Simulation summary

| crystal | system | method | remark | result |
|---|---|---|---|---|
| Si3H8(ads) → SiH3SiH2SiH2(ads) + H(ads) on Si-terminated tetragonal MoSi2(112), C6H6-precovered at 1.8 nm⁻² | periodic surface cell of 1.65 square nanometres | r2SCAN+rVV10//rev-vdW-DF2 | not checked against measurements; an adsorbed state may be short-lived | reaction energy for separately adsorbed reactants and products -0.74 eV |
| H in-diffusion at the ferromagnetic Ni(100) surface | H at 1.8 at./nm², from its strongest binding site on the surface to its strongest within 2.15 Å below it, uncorrected for tunneling | BEEF-vdW + harmonic transition-state theory on rescaled rev-vdW-DF2 geometries and vibrations | the same calculation in rev-vdW-DF2 missed its lab check | common logarithm of the first-order rate constant (s⁻¹) at 200 °C 1.7; common logarithm of the first-order rate constant (s⁻¹) at 300 °C 3.7; common logarithm of the first-order rate constant (s⁻¹) at 400 °C 5.0 |
| Si(NH2)2(OH)-NHSiH3 + HF reaction in water (Si–N bond breaking, silicon nitride cluster model) | explicit solvation by 2 further H2O, 1 mol dm⁻³ etchant, by an associative mechanism | PBE0-D3(BJ)/SMD//B3LYP-D4 | this method missed its lab check | ΔG of the reactant complex vs. separated reactants (25 °C) -10.0 kJ/mol; G(TS1) − G(separated reactants) for Si–O formation at 25 °C 15.8 kJ/mol; Gibbs free energy of the first intermediate (adduct) relative to the separated reactants at 25 °C -1.4 kJ/mol; Gibbs energy ΔG of the 2nd intermediate (addition complex) relative to the infinitely separated reactants at 25 °C -13.3 kJ/mol; Gibbs energy ΔG at 25 °C of the third intermediate (an adduct) referenced to infinitely separated reactants -37.4 kJ/mol; G_rel (TS4, Si-F formation, 25 °C, zero at separated reactants) 5.4 kJ/mol |
| wurtzite CdSe | substitutional W on the Cd site | DD-RSH-CAM | unreliable, as a larger cell changes the relaxation energy greatly | structural relaxation energy after a defect of charge +1 captures a hole 0.45 eV |